Compound & System & Theory & Remark & ΔE from the pre-impact slab and free projectile to the relaxed slab and everything that left it, at rest [eV] \\
\hline
Si(111)-H (one H per top Si atom) with Br substituted for H at 5.2 nm⁻² & one impact of a neutral 25 eV Ar atom, incident along the surface normal, on a trajectory passing 0.73 Å from the Br atom 2.2 Å above the top and 0.72 Å from the Si atom at the top, substrate at 0 K & PBEsol on r²SCAN geometries & not checked against measurements; one trajectory, not a mean & 3.62 \\